First-principles data

Mo4RhB4 (C2/m)
functional: r²SCAN
crystal density: 9.08 g cm⁻³
energy above the lowest-energy combination of other phases: 29 meV/atom
cohesive energy of the solid: 6.32 eV per atom
DOS at EF: 0.49 per eV per atom

LiAsF₆ (lithium hexafluoroarsenate) (R3̄)
functional: r²SCAN
total magnetic moment per atom: 0.00 μ_B/atom

Li4 O3 (C2/m)
functional: r²SCAN
volume: 8.5 A^3/atom

Al3 C3 Sc1 (Pnma)
functional: r²SCAN
crystal density: 3.32 g cm⁻³
energy above the lowest-energy combination of other phases: -85 meV/atom
cohesive energy of the solid: 5.88 eV per atom

Ba2 Se5 V2 (P1̄)
functional: r²SCAN
crystal density: 5.15 g cm⁻³
energy above the lowest-energy combination of other phases: 71 meV/atom
cohesive energy of the solid: 4.44 eV per atom
DOS at EF: 0.22 per eV per atom

Li3 Te2 (C2)
functional: r²SCAN
calculated Eg^dir: 1.16 eV

Al1 Cu1 S1 Te1 (Cc)
functional: r²SCAN
modulus of rigidity: 32 GPa
E: 84 GPa

Al1 Fe2 Mo1 (Fm3̄m)
functional: r²SCAN
bulk elastic modulus: 158 GPa